DFT results

[PBEsol] LiH2SeI (space group Pmma), As_Se center, sublattice concentration 1/8: substitutional energy = 1.6 eV
[HSE06] Co2Sc2Mg3 (space group P2/m): calculated energy band gap = 0.0 eV
[r2SCAN] Sc3NiGa3Si2 (space group P31m), neutral Ga vacancy, 27-atom cell: average nearest-neighbor outward relaxation at the defect site = -0.025 angstrom, displacement d_max of the most displaced host atom = 0.149 angstrom
[PBEsol] Ir3Co3Ti2 (space group R-3m): cell volume per atom = 13 Å3/atom
[rev-vdW-DF2] InPd2Mg3 (space group P4/mmm) (remark: doubtful: it includes the strain energy of another functional's geometry): ΔEf = -0.5 eV atom⁻¹
[HISS] Pd3Ca2 (space group P4/mbm), (100) slab, 10.5 Å thick: calculated energy band gap = 0.0 eV
[PBEsol] BaH2At (space group Cm), At_i^× center, 32 atoms per supercell (remark: doubtful: the cell, or its vacuum, may be too small for this result): displacement d_max of the most displaced host atom = 0.691 angstrom
[r2SCAN] Cu2ZnSnSe4 (space group I-42m), Hf substituting for Cu, 1 in 8: lattice constant a = 5.791 angstrom, c-axis lattice parameter = 11.53 angstrom, avg. dopant–NN distance (4 neighbors) = 2.536 angstrom, atomic volume change ΔΩ/Ω0 = 4.538 %
[HSE06] Ga8NAs7 (space group R3), N_As^× center (site 2 of 3), 32 atoms per supercell, pure elements as reference (remark: doubtful: it includes the strain energy of another functional's geometry): E_f = 0.5 eV
[PBEsol+D3] ordered Cd0.25Zn0.75Te (space group R3m), (11-20) slab, 10.9 Å thick: calculated lowest direct bandgap = 1.679 eV
[PET-OMat-S (machine-learned potential)] NbCrCa2O6 (space group P2_1/c) (remark: not the ground state): lowest optical phonon frequency at Γ (imaginary shown as negative) = 108.8 cm⁻¹
[r2SCAN+rVV10] K3AlO3 (space group C2/m), neutral K vacancy (site 2 of 3), 28-atom cell: calculated largest spacing between adjacent energy levels near the Fermi level = 3.556 eV, calculated HOMO-LUMO gap = 0.000 eV
[PBEsol] MoTiN (space group I4_1md), (110) slab, 5.9 Å thick: workfunction = 3.6 eV
[HSE06+D3(BJ)] ordered NbTe0.5Se2.5 (space group Pm): D(E) averaged from about 0.4 eV below to about 0.4 eV above EF = 0.241 states/eV per atom
[PBEsol] Y6AsN2S2 (space group C2/m): lowest optical phonon frequency at Γ (imaginary shown as negative) = 110.8 cm⁻¹
[HSEsol] CuTlS (space group P4/nmm): calculated lowest direct bandgap = 1.514 eV
[r2SCAN+D3(BJ)] epsilon-InSe: hole conductivity effective mass (directional harmonic mean) = 0.221 m₀; vs expt.: InSe (hexagonal): hole mass = 0.5 m_e (in the basal plane)
[PBEsol] Bi3In3S8 (space group R-3m), Zn_In center (6-fold site), sublattice concentration 1/6: D(E) averaged from about 0.4 eV below to about 0.4 eV above EF = 0.206 states/eV per atom
[r2SCAN+rVV10] PbCr2Tl2O8 (space group R-3m), Cr_Tl^× center, 26 atoms per supercell: net spin magnetic moment per cell = 5 μ_B, largest local magnetic moment (spin contribution) = 2.299 μ_B
[HSE06] Zr3Ba2O8 (space group C2/m), (110) slab, 11.5 Å thick: CBM depth below vacuum = 1.0 eV
[HSE06] Al3Ga4MgBa2 (space group C222), Pb_Ga center (site 3 of 3), sublattice concentration 1/12: substitutional energy = 0.1 eV
[AM05] Hf2CSe MAX phase, V_Hf^× center, 32 atoms per supercell: D(E) averaged from about 0.4 eV below to about 0.4 eV above EF = 0.229 states/eV per atom
[r2SCAN] ZnCuY (space group P-62m), (10-10) slab, 6.1 Å thick: surface energy σ = 1.5 J/m2
[HSE06] SnCdS2 (space group P6_3mc), (11-20) slab, 9.9 Å thick: surface energy σ = 0.1 J/m2